DFT results

Compound, Space group, System, Functional, Remark, Calculated electronic band gap [eV]
La5Nb2O12, C2/m, -, HSE06, -, 0.00
trigonal Cd2Mg6S5Te3, "P3m1, No. 156", (0001) in-plane biaxial strain of -1%, B3LYP, -, 1.68
NbV5, Cmmm, -1% biaxial strain in the (001) plane, PBEsol, -, 0.00
monoclinic C5H5F3Zr, "P21/m, No. 11", 1.5 GPa, HSE06+D3, -, 5.59
tetragonal CuCdHgGaSe4, "I-4, No. 82", -, mBJ, -, 0.65
NaLaZr2O6, R3, -, HSE06, -, 5.53
rhombohedral MnIr3O8, "R-3m, No. 166", -, HSE12s, doubtful, 0.00
orthorhombic Co5GaC2, "Immm, No. 71", +1% biaxial (001) strain at constant perpendicular cell length, HSE06, -, 0.00